Within r2SCAN+rVV10, a surface Cu atom (bonded to O, and to F of the adsorbate; 1.1 Å below the adsorbate-free surface's top heavy atom; one of 4 alike) beside reacted NF3 (split into NO (with O from the slab, with no bond to the surface) and 3 × F (on Cu)) on bare (111) face of Cu2O (coverage = 0.81/nm2) (remark: another termination may be more stable; the surface is metastable, as it has a lower form; includes a rearrangement of the slab; other products may be lower) is found to have a Cu-O bond distance of 1.90 Å and a Cu–F bond length to the adsorbate of 2.01 Å.